First-principles data

Ti2Nb3Cu5 (P4/mmm) was studied in DFT-PBEsol, where its B0 equals 164 GPa.
Pb2Sn2MgS5 (R3m) (at 6 GPa) was studied in DFT (LDA), where its computed band gap equals 0.00 eV.